Q: What does HSE06 give for an yttrium-on-magnesium substitution in MgZnSe2 (#115) (ordered phase of the alloy)?
A: The Y–Se nearest-neighbour bond length for charge +1 is 2.70 angstrom and the distance of the Y atom from the lattice site, charge +1 is 0.02 angstrom.